1. ordered Mg₀.₂₅Cd₀.₇₅Te (space group #38), Fᵢ center: r2SCAN+rVV10 V(host + one F atom) − V(host) -3.2 Å³, Δμ_tot of the cell upon incorporation of a single F atom 0.00 μB
2. Li₂Ta₄O₁₁ (lithium tantalum oxide) (space group #167): HSE06 hybrid DFT calculated electronic band gap 5.04 eV